Task: estimate the result of a mean-field microkinetic model on RPBE//rev-vdW-DF2 (worse than guessing on published processes) for thermal ALD of HfSi on Si-terminated HfSi(210) (axes b < c < a) from HfCpCl3, then SiH4 (doses: 10 Pa for 2 s then 100 Pa for 10 s, with 5 s purges) (remark: this model missed its lab check; the model has no sink for the precursor's carbon, so any that stays limits growth; no growth of HfSi; that may be false, as this functional puts deposition too far uphill).
Answer: net Hf growth per cycle (100 °C) 0.00 atoms/nm², net Si growth per cycle (100 °C) 0.00 atoms/nm², net Hf growth per cycle (200 °C) 0.00 atoms/nm² and net Si growth per cycle (200 °C) 0.00 atoms/nm²